Simulation summary

iodine incorporated at one Al lattice site 4.7 Å beneath the Al-terminated (001) surface of CuAl2 (θ) was studied in BEEF-vdW on rescaled rev-vdW-DF2 geometries (remark: the same calculation in rev-vdW-DF2 missed its lab check on pure metals; run without spin, though it may be magnetic), where its formation energy of substitutional I on the Al site relative to HI(g) − 1/2 H2(g) and Al(s) equals 2.48 eV. Interstitial N at the 1/2⟨110⟩ 60° dislocation in elemental rhodium (Rh) in Fm-3m (Burgers vector b = 1/2⟨110⟩, ξ = ⟨110⟩, glide on (111), linear defect density of 1 per 8.0 Å) was studied in r²SCAN on PBEsol geometries (remark: this method missed its lab check in other metals), where its segregation energy to the dislocation, sign chosen so that positive means attraction equals 1.18 eV.